With DFT-r2SCAN, we obtain for FeTi3O7 (P-1) a density of 4.49 g/cm³, an energy above competing phases of 27 meV/atom and a cohesive energy of 6.46 eV/atom.
With DFT-r2SCAN, we obtain for NaLa4AgO8 (Pmna) a density of 6.31 g/cm³, an energy above competing phases of -27 meV/atom and a cohesive energy of 5.92 eV/atom.
With DFT-r2SCAN, we obtain for Rb3Y18Sn4Se17 (C2/m) a density of 5.35 g/cm³, an energy above competing phases of 9 meV/atom, a cohesive energy of 4.98 eV/atom and a states at Fermi level of 0.26 per eV per atom.
Calculations on CaCe3Co4Si4 (P4mm) with DFT-r2SCAN yield a volume of 18.5 Å³/atom.
Calculations on TaIrGe (Pnma) with DFT-r2SCAN yield a formation energy of -0.50 eV/atom.
Calculations on calcium tungstate (Cmc2_1) (spin polarisation off) with DFT-r2SCAN yield a density of 6.20 g/cm³ and a cohesive energy of 6.34 eV/atom. Experimentally, CaWO4 (scheelite, I41/a) has a density of 6 g/cm³ (specific gravity of mineral).
With DFT-r2SCAN, we obtain for Co2HfGe (Cmcm) a volume of 14.2 Å³/atom.
With r2SCAN+rVV10, we obtain for CaSnN2 (I-42d) a formation energy of -0.62 eV/atom.